Calculated properties

| Formula | Symmetry | Theory | Average plasma frequency [eV] |
|---|---|---|---|
| Y2RuGe2 | C2/m | r²SCAN, from the Fermi surface | 1.98 |
| Sr3Ge4O12 | No. 229 | r²SCAN, from the Fermi surface | 2.04 |
| Y2Rh3Ge | No. 166 | r²SCAN, from the Fermi surface | 4.36 |
| HfTeSe | No. 156 | r²SCAN+rVV10, from the Fermi surface | 0.30 |
| ZrCoGe | No. 62 | r²SCAN, from the Fermi surface | 2.32 |
| ZrTaPt6 | No. 194 | r²SCAN, from the Fermi surface | 2.54 |
| Pt5GaP | No. 123 | r²SCAN, from the Fermi surface | 2.95 |
| IrPt2Au | No. 123 | r²SCAN, from the Fermi surface | 5.61 |